We ran r2SCAN+rVV10 on the reaction GeH4(g) → GeH3* + H* (dissociative adsorption; GeH3 goes to the In adatom and H to the N rest atom) at an adatom and the nearest rest atom (bare In and bare N) on clean In-adatom InN(000-1)-(2×2) surface (1.30 nm² cell) (remark: not checked against measurements) and found that its reactant adsorption energy (negative if bound) is -0.39 eV and its energy of reaction, from isolated reactants to product is -3.21 eV.
When a shorted capacitor of polar (Pca21) Hf0.5Zr0.5O2 (001) between W(110) electrodes (8 cation planes thick, ordered alloy, bcc W strained to fit the film, abrupt single-domain model, polarization counted from cubic fluorite, with Sr in place of all the outermost cations and 1 O removed for each outermost cation at its top interface, polarized away from the top interface) is calculated with RPBE on r2SCAN+rVV10 geometries (remark: not checked against measurements), the n-type Schottky barrier shift at the top interface with respect to the stoichiometric case is -0.45 eV.
When the fourth intermediate in the aqueous cleavage of the Si-N bond of SiF3-NHSiH3 (a cluster model of silicon nitride) by HF2⁻ (6 further explicit waters, etchant at 1 mol/L, associative path; at this point: adduct) is calculated with ωB97M-V/SMD//B3LYP-D4, the Si-N Wiberg bond order (bond to the leaving group) is 0.43, the IAO charge on the central Si atom is 1.96 e, the intrinsic atomic orbital (IAO) charge of the departing nitrogen is -0.93 e and the WBI of the newly formed Si–O bond is 0.52.
When iridium on the silicon site in 4H-SiC [No. 186] (4H polytype, charge 0, spin 1/2, on the hexagonal site of Si, about Cs symmetry, nucleus: Si with 4 C at 1.88 to 1.89 Å, 3.11 Å from the atom with the most spin) is calculated with HSE06 (remark: the isotropic part lacks core polarization), the ²⁹Si isotropic hf coupling (A_xx + A_yy + A_zz)/3 is -28.5 MHz and the anisotropic part b of the silicon-29 hyperfine interaction (where A∥ = a + 2b) is -1.50 MHz.
We ran r2SCAN ΔSCF on r2SCAN+rVV10 geometries on an N atom (in H3N2; bonded to 2 H and N, and to Ge of the surface) of the adsorbed product of the step N2H4 → NHNH2* + H* (N2H4 dissociates at a bond to H) on unpassivated germanium (100) in the p(2×2) tilted-dimer structure (coverage 0.78 per nm²) (remark: the product may have lower forms) and found that its N 1s binding energy (referenced to the vacuum level of the adsorbate-free surface, calibrated to one measured line) is 406.04 eV.
When Hf on La's site next to Zr on La's site in hexagonal La2O3 [P-3m1] (in its lowest form at each charge) is calculated with HSE06 (remark: not checked against measurements), the algebraically smallest eigenvalue of P_ij, the elastic dipole tensor, in the +2 charge state with E_F at the valence-band edge (positive if the crystal expands) is -17.2 eV, the P_2 (principal elastic dipole components ordered P_1 ≤ P_2 ≤ P_3, positive = expansive), q = +2, E_F = E_VBM is -10.6 eV and the P_1 in the +2 charge state for E_F = E_v (elastic dipole principal values ordered P_1 ≥ P_2 ≥ P_3, positive for dilatation of the crystal) is -1.1 eV.
We ran PBEsol on HSE06 geometries on a defect pair of gallium on the tin site and tantalum on the tin site in rutile SnO2 [No. 136] (charge +1, spin 1/2, about Cs symmetry, nucleus: Sn with 6 O at 2.05 to 2.09 Å, 4.86 Å from the atom with the most spin, mean of 2 alike) (remark: the isotropic part lacks core polarization) and found that its Fermi contact term of the ¹¹⁹Sn hyperfine interaction is 21.2 MHz and its A_dip(¹¹⁹Sn) (A∥ = A_iso + 2A_dip) is -0.15 MHz.
We ran r2SCAN+rVV10 on pyridine adsorbed on amorphous Si3N4 with 4.3 F and 4.3 NH per nm² (coverage 0.86 per nm², intact) (remark: one small patch, and a learned potential made the glass; the surface is metastable, as it has a lower form) and found that its q_ads (Bader, net) is 0.03 e and its adsorption-induced vacuum level shift is -1.30 eV.
When a single H atom inserted into amorphous Ta50Si20N30 (in one cell, at the most stable site, with nearby atoms Ta 1.91, Ta 1.97, Ta 2.00, Ta 2.05 Å away) is calculated with r2SCAN (remark: a learned potential made the glass), the Bader charge on H is -0.64 e, the approximate V̄_H per atom is 1.9 Å3 and the displacement of the most displaced host atom (Ta) is 0.10 Å.
We ran HSE06 on manganese on the aluminum site in ordered AlSb0.125As0.875 [No. 216] (an ordered alloy, on the 16e site with 3 As + 1 Sb neighbours at a mean 2.49 Å) (remark: a further charge may be stable; this method missed its lab check) and found that its most positive stable charge is 0.00 e and its lowest stable charge state is -1 e.
We ran ωB97M-V/SMD//B3LYP-D4 on aqueous H2O2 with HCl oxidizing the Ge-Ge bond of the germanium model cluster GeH(OH)2-GeH3 (3 further explicit waters, etchant at 1 mol/L, its parts already together, multistep oxidation) (remark: this method missed its lab check) and found that its electronic complexation energy (reactant complex minus separated reactants) is -56.7 kJ/mol, its E_elec rel. to isolated reactants (TS1, Ge-O formation, 2 × H transfer) is 7.0 kJ/mol, its adduct-intermediate electronic energy measured from the reactants at infinite separation is -29.8 kJ/mol and its electronic energy of the product complex relative to the isolated reactants is -438.9 kJ/mol.
We ran LAK on r2SCAN geometries on a Zn atom (bonded to 5 O; 2.71 Å from the defect) at interstitial H (charge -1; as H on metal; nearest metals Ga at 1.6 Å, Ga at 2.5 Å, Zn at 2.7 Å, Ga at 2.8 Å and Zn at 3.0 Å) in amorphous ternary oxide containing gallium and zinc in a mole ratio of 1 to 1 (remark: such values missed their lab check; a learned potential made the glass; usually not the lowest form at this charge; includes a lasting rearrangement of the glass) and found that its ⁶⁷Zn NMR quadrupolar coupling parameter C_Q is 26.2 MHz.
When Ca/Ge co-substituted wurtzite GaN with cation-site fractions of 25% Ca and 25% Ge (stress-free, one quasi-random Ga24Ca12Ge12N48 cell, uniform polarization reversal through the layered hexagonal structure) is calculated with HSE06 on r2SCAN+rVV10 geometries (remark: not checked against measurements), the polarization switching barrier is 353.3 meV per formula unit.
When Sn_Si in ZrSi2(021) (Si termination, depth 5.3 Å) (axes c < a < b) is calculated with r2SCAN+rVV10 on rescaled rev-vdW-DF2 geometries (remark: the same calculation in rev-vdW-DF2 missed its lab check on pure metals; not fully relaxed), the substitution energy referenced to solid α-Sn and solid Si is 0.60 eV.
We ran r2SCAN on a defect pair of lanthanum on the zirconium site and nitrogen on the oxygen site in zircon (ZrSiO4) (in its lowest form at each charge) (remark: the spin is unsure; the supercell may bias an open shell's anisotropy; not checked against measurements) and found that its slope of the defect formation energy versus biaxial strain in the (001) plane (tensile positive) for charge state 0 is -372 meV/%, its rate of change of the formation energy with uniaxial-stress tensile strain along [100], q = 0, lowest value over orientations is -201 meV/% and its maximum ∂E_form/∂ε over orientations, uniaxial tension along [100] with lateral relaxation, charge state 0 is -154 meV/%.
When an O atom (bonded to 3 In and 1 Zn; 3.15 Å from the defect) at an O vacancy (charge +2; the missing O was bonded to 2 In, 1 Ga and 1 Zn; nearest metals In at 2.3 Å, In at 2.3 Å, Ga at 2.3 Å, Zn at 2.4 Å and Ga at 3.6 Å) in amorphous In-Ga-Zn-O (In:Ga:Zn = 3:2:1) is calculated with r2SCAN (remark: such values missed their lab check; a learned potential made the glass; includes a lasting rearrangement of the glass), the electric quadrupole coupling constant C_Q of the O-17 nucleus is -4.37 MHz and the η_Q is 0.42.